Simulation summary

r2SCAN+rVV10 gives Ag2AuSe4Si (I-42m, tetragonal) an Ag 4d electron count per atom (filled states) of 9.8, a DOS-weighted average of E − EF over occupied Ag 4d states of -3.67 eV, an Au 5d electron count per atom (filled states) of 9.6, a DOS-weighted average of E − EF over occupied Au 5d states of -3.52 eV, a Si 3p electron count per atom (filled states) of 2.3 and a Se 4p electron count per atom (filled states) of 4.6.

r2SCAN+rVV10 predicts that C13H10I2N2O (C2/c, monoclinic) has a C 2p electron count per atom (filled states) of 2.7, a C 2p-band center vs. VBM (occupied states) of -5.00 eV, a H 1s electron count per atom (filled states) of 0.7, a H 1s-band center vs. VBM (occupied states) of -6.44 eV, an O 2p electron count per atom (filled states) of 4.7 and an O 2p-band center vs. VBM (occupied states) of -3.62 eV.

r2SCAN+rVV10 gives C14H24CuN2O10S4 (P-1, triclinic) a N 2p electron count per atom (filled states) of 3.6, a N 2p-band center vs. VBM (occupied states) of -5.17 eV, a H 1s electron count per atom (filled states) of 0.6, a H 1s-band center vs. VBM (occupied states) of -5.81 eV, a Cu 3d electron count per atom (filled states) of 9.3 and a Cu 3d-band center vs. VBM (occupied states) of -1.90 eV.

DFT (r2SCAN) predicts that MoSi2-type CuZr2 has a Zr 4d electron count per atom (filled states) of 3.2, a DOS-weighted average of E − EF over occupied Zr 4d states of -1.71 eV, a Cu 3d electron count per atom (filled states) of 9.7 and a DOS-weighted average of E − EF over occupied Cu 3d states of -3.49 eV.

DFT (r2SCAN) gives GeHfNb2 (Cmcm, orthorhombic) a Hf 5d electron count per atom (filled states) of 3.0, a DOS-weighted average of E − EF over occupied Hf 5d states of -2.14 eV, a Nb 4d electron count per atom (filled states) of 4.3, a DOS-weighted average of E − EF over occupied Nb 4d states of -1.96 eV, a Ge 4s electron count per atom (filled states) of 1.3 and a DOS-weighted average of E − EF over occupied Ge 4s states of -9.34 eV.

DFT (r2SCAN) gives GeNRu2Sr2 (Immm, orthorhombic) a N 2p electron count per atom (filled states) of 4.1 and a DOS-weighted average of E − EF over occupied N 2p states of -4.82 eV.

r2SCAN+rVV10 gives C16H17ClO (P-1) a Cl 3p electron count per atom (filled states) of 5.1 and a Cl 3p-band center vs. VBM (occupied states) of -3.54 eV.

DFT (r2SCAN) gives Pd6Cu5In (Cmmm) a Pd 4d electron count per atom (filled states) of 9.5, a DOS-weighted average of E − EF over occupied Pd 4d states of -2.80 eV, a Cu 3d electron count per atom (filled states) of 9.8, a DOS-weighted average of E − EF over occupied Cu 3d states of -2.11 eV, an In 5s electron count per atom (filled states) of 1.1 and a DOS-weighted average of E − EF over occupied In 5s states of -6.46 eV.

r2SCAN+rVV10 gives C8H7Cl4N2O2 (P21/m, monoclinic) a C 2p electron count per atom (filled states) of 2.4, a DOS-weighted average of E − EF over occupied C 2p states of -6.51 eV, a H 1s electron count per atom (filled states) of 0.5, a DOS-weighted average of E − EF over occupied H 1s states of -8.16 eV, an O 2p electron count per atom (filled states) of 4.7 and a DOS-weighted average of E − EF over occupied O 2p states of -4.48 eV.

DFT (r2SCAN) gives GaMgNiRu (Pmmm, orthorhombic) a Ni 3d electron count per atom (filled states) of 9.0, a DOS-weighted average of E − EF over occupied Ni 3d states of -1.38 eV, a Ru 4d electron count per atom (filled states) of 7.8, a DOS-weighted average of E − EF over occupied Ru 4d states of -1.89 eV, a Ga 4s electron count per atom (filled states) of 1.2 and a DOS-weighted average of E − EF over occupied Ga 4s states of -7.04 eV.

r2SCAN+rVV10 predicts that Rb2SnTe4Zn (I-42m, tetragonal) has a Sn 5p electron count per atom (filled states) of 2.3, a Te 5s electron count per atom (filled states) of 1.8, a Te 5s-band center vs. VBM (occupied states) of -10.28 eV, a Te 5p electron count per atom (filled states) of 4.8 and a Te 5p-band center vs. VBM (occupied states) of -1.56 eV.

DFT (r2SCAN) gives As3GeMn4 (Pmm2, orthorhombic) an As 4s electron count per atom (filled states) of 1.8, a DOS-weighted average of E − EF over occupied As 4s states of -11.54 eV, an As 4p electron count per atom (filled states) of 3.9 and a DOS-weighted average of E − EF over occupied As 4p states of -3.69 eV.

DFT (r2SCAN) predicts that ThCr2Si2-type As2BaRu2 (I4/mmm, tetragonal) has a Ba 5p electron count per atom (filled states) of 6.0, a DOS-weighted average of E − EF over occupied Ba 5p states of -14.05 eV, a Ru 4d electron count per atom (filled states) of 7.6, a DOS-weighted average of E − EF over occupied Ru 4d states of -2.42 eV, an As 4s electron count per atom (filled states) of 1.6 and a DOS-weighted average of E − EF over occupied As 4s states of -11.69 eV.

DFT (r2SCAN) gives BaIn4Pd (Cmcm, orthorhombic) a Ba 5p electron count per atom (filled states) of 5.9, a DOS-weighted average of E − EF over occupied Ba 5p states of -13.54 eV, a Pd 4d electron count per atom (filled states) of 9.3, a DOS-weighted average of E − EF over occupied Pd 4d states of -3.21 eV, an In 5s electron count per atom (filled states) of 1.3 and a DOS-weighted average of E − EF over occupied In 5s states of -5.16 eV.

DFT (r2SCAN) predicts that Sc4GeSiC (Cmcm) has a Sc 3d electron count per atom (filled states) of 1.7, a DOS-weighted average of E − EF over occupied Sc 3d states of -2.48 eV, a Ge 4s electron count per atom (filled states) of 1.5, a DOS-weighted average of E − EF over occupied Ge 4s states of -8.53 eV, a Ge 4p electron count per atom (filled states) of 3.5 and a DOS-weighted average of E − EF over occupied Ge 4p states of -2.20 eV.

DFT (r2SCAN) predicts that Pd3PtCu12 (P4/mmm) has a Pd 4d electron count per atom (filled states) of 9.5, a DOS-weighted average of E − EF over occupied Pd 4d states of -2.98 eV, a Pt 5d electron count per atom (filled states) of 9.3, a DOS-weighted average of E − EF over occupied Pt 5d states of -3.18 eV, a Cu 3d electron count per atom (filled states) of 9.8 and a DOS-weighted average of E − EF over occupied Cu 3d states of -2.51 eV.